Simulation summary

| crystal | space group | case | functional | closest copper–selenium distance, charge state +1 [Å] | Cu displacement from the ideal lattice site, charge state +1 [Å] | closest copper–selenium distance, charge state 0 [Å] | Cu displacement from the ideal lattice site, charge state 0 [Å] | closest copper–selenium distance, charge state -1 [Å] | Cu displacement from the ideal lattice site, charge state -1 [Å] |
|---|---|---|---|---|---|---|---|---|---|
| ordered Mg0.25Zn0.75Se | P-43m | point defect Cu_Mg, ordered phase of the alloy | r2SCAN meta-GGA | 2.39 | 0.09 | 2.42 | 0.01 | 2.42 | 0.01 |